First-principles data

cubic HfO2 (111) grown on tetragonal ZrO2 (101) was studied in r²SCAN+rVV10 with HSE06 band edges, where its valence offset (film less substrate) equals 0.695 eV and its conduction offset (film less substrate) equals 0.435 eV.
Within r²SCAN+rVV10 with HSE06 band edges, Na2Se (111) grown on hexagonal MoTe2 (0001) is found to have a valence offset (film less substrate) of 0.229 eV and a conduction offset (film less substrate) of 1.97 eV.
Cd/InGaAs2 (001) was studied in r2SCAN meta-GGA, where its interface energy equals 0.562 J/m².
Within r²SCAN+rVV10 with HSE06 band edges, SrS2 (112) grown on BiInO3 (010), fit 2 is found to have a valence offset (film less substrate) of 1.94 eV and a conduction offset (film less substrate) of 0.482 eV.
Within r²SCAN+rVV10, an Ag3PS4 (010)/BaSe3 (100) junction is found to have a work of separation of 0.472 J/m², a shortest distance across of 2.70 Å and an interface dipole of 0.382 eV.
Within r²SCAN+rVV10, a MgO (100)/KYS2 (0001) junction, fit 2 is found to have a work of separation of 0.163 J/m², a shortest distance across of 3.52 Å and an interface dipole of 0.104 eV.
Within r²SCAN+rVV10 with HSE06 band edges, LaTaO4 (001) grown on ZnSnP2 (110), fit 2 is found to have a valence offset (film less substrate) of -3.03 eV and a conduction offset (film less substrate) of 0.254 eV.
I-42m Cu2CdSiTe4(001) on Pnma Sb2Se3(100) was studied in r²SCAN+rVV10 with HSE06 band edges, where its valence offset (film less substrate) equals 0.988 eV and its conduction offset (film less substrate) equals 0.787 eV.
Within r²SCAN+rVV10 with HSE06 band edges, a Pt (100) contact to Bi2OS2 (001) (remark: this method failed a lab check: a barrier's change between two metals on one substrate) is found to have a hole barrier of 1.13 eV.
AgScO2 (0001) grown on AlInP2 (100) [zincblende (110)], fit 2 was studied in r²SCAN+rVV10 with HSE06 band edges, where its valence offset (film less substrate) equals -1.26 eV and its conduction offset (film less substrate) equals 0.0770 eV.
the Os3Ti/amorphous SiO2 interface was studied in r²SCAN with HSE06 band edges (remark: a learned potential made the glass; doubtful), where its hole barrier equals 5.20 eV.
1L-SnSb2Te4/1L-In2Se3-oct was studied in HSE06 with r²SCAN's spin-orbit shift (remark: unreliable, as it has next to no gap), where its calculated lower sheet's gap equals 1.50 eV and its calculated upper sheet's gap equals 0.585 eV.
Within HSE06 + SOC, InSb/In0.5Ga0.5Sb, pseudomorphic on In0.5Ga0.5Sb(001) is found to have an electron barrier from the first layer into the second of -0.0159 eV, a hole barrier from the first layer into the second of 0.140 eV, a calculated first layer's gap of 0.117 eV and a calculated second layer's gap of 0.241 eV.
Within r²SCAN+rVV10, Cc Cu2SiSe3(010) on I-42d CuInS2(110) is found to have a work of separation of 1.25 J/m², a shortest distance across of 2.21 Å and an interface dipole of 0.315 eV.
Al0.125Ga0.875As0.4375P0.5625/GaAs0.1875P0.8125, pseudomorphic on GaAs(001) was studied in HSE06 + SOC, where its electron barrier from the first layer into the second equals -0.104 eV, its hole barrier from the first layer into the second equals -0.0116 eV, its calculated first layer's gap equals 1.75 eV and its calculated second layer's gap equals 1.63 eV.
a ZrC (100) contact to LiI (100) was studied in r²SCAN+rVV10 with HSE06 band edges (remark: this method failed a lab check: a barrier's change between two metals on one substrate), where its electron barrier equals 3.25 eV and its hole barrier equals 1.72 eV.